First-principles data

## H12Si108 model of a-Si:H with 10% H, reaction Si-H + HCl → Si-Cl + H2 of one molecule with one Si-H bond, at one 1.49 Å bond picked for a low transition state, with the attacked Si bonded to H at 1.49, Si at 2.34, Si at 2.36 and Si at 2.37 Å, and the leaving H to 1 Si, in the product
r²SCAN+rVV10 results
remark: a learned potential made the glass
distance from the attacked Si to the molecule's Cl: 2.14 Å